Simulation summary

Y5Ti3N8 [R-3m] by PET-MAD-S 1.6 (machine-learned potential) (remark: without LO-TO splitting) => highest phonon wavenumber at q = 0 (without LO–TO splitting) 642 cm⁻¹
Ti8GaN4 [I4/m] by MACE-MPA-0 (machine-learned potential) (remark: without LO-TO splitting) => highest phonon wavenumber at q = 0 (without LO–TO splitting) 586 cm⁻¹
CoRuAl [P3m1] by PET-OMat-S (machine-learned potential) (remark: without LO-TO splitting) => highest phonon wavenumber at q = 0 (without LO–TO splitting) 343 cm⁻¹
Ru8Ga [I4/mmm] by MACE-MPA-0 (machine-learned potential) (remark: without LO-TO splitting) => highest phonon wavenumber at q = 0 (without LO–TO splitting) 198 cm⁻¹
VTaSe4 [P2/c] by DFT (r2SCAN) (remark: doubtful; without LO-TO splitting) => highest phonon wavenumber at q = 0 (without LO–TO splitting) 244 cm⁻¹
Ba4SrCaN2Bi2 [Cmmm] by DFT (PBEsol) (remark: without LO-TO splitting) => highest phonon wavenumber at q = 0 (without LO–TO splitting) 321 cm⁻¹
AlBi3Mo4N12 [C2] by PET-OMAD-S (machine-learned potential) (remark: without LO-TO splitting) => highest phonon wavenumber at q = 0 (without LO–TO splitting) 975 cm⁻¹
Au2CdGeSe3Te [Cm] by PET-MAD-S 1.6 (machine-learned potential) (remark: without LO-TO splitting) => highest phonon wavenumber at q = 0 (without LO–TO splitting) 262 cm⁻¹
ZrCu2Sb [P63/mmc] by PET-OMat-S (machine-learned potential) (remark: without LO-TO splitting) => highest phonon wavenumber at q = 0 (without LO–TO splitting) 200 cm⁻¹
LaPdPb [P-6m2] by PET-OMAD-S (machine-learned potential) (remark: without LO-TO splitting) => highest phonon wavenumber at q = 0 (without LO–TO splitting) 141 cm⁻¹
Ca2LaPt2PdGe3 [Amm2] by PET-OMat-S (machine-learned potential) (remark: without LO-TO splitting) => highest phonon wavenumber at q = 0 (without LO–TO splitting) 231 cm⁻¹
Sc6O [P-31m] by SevenNet-l3i5 (machine-learned potential) (remark: without LO-TO splitting) => highest phonon wavenumber at q = 0 (without LO–TO splitting) 443 cm⁻¹
Zn6TiO8 [Fm-3m] by rigid-ion Morse (force field) (remark: without LO-TO splitting) => highest phonon wavenumber at q = 0 (without LO–TO splitting) 808 cm⁻¹
tetragonal PtS, ε_biax = -0.75% in the (001) plane by DFT (LDA) (remark: without LO-TO splitting) => highest phonon wavenumber at q = 0 (without LO–TO splitting) 495 cm⁻¹
WRuCoAl9 [R3] by PET-OMat-S (machine-learned potential) (remark: without LO-TO splitting) => highest phonon wavenumber at q = 0 (without LO–TO splitting) 422 cm⁻¹
HgCdSeTe [R3m], fixed HgMgSeTe cell by DFT (PBEsol) (remark: without LO-TO splitting) => highest phonon wavenumber at q = 0 (without LO–TO splitting) 182 cm⁻¹